Task: estimate the r2SCAN + Landauer transport result for Co substituting for Si at the asymmetric 61.9° grain boundary (1 -5 5)/(-7 -1 1) (Σ17) in fluorite CoSi2 (lowest arrangement found, 7.93 antisite atoms per nm²) (remark: this method missed its lab check on pure metals' clean boundaries; includes any change in the boundary's own structure; a lower structure may exist; without spin, though a magnetic state lies lower; may not be converged).
Answer: specific resistance added to the clean boundary's 0.44 fΩ m²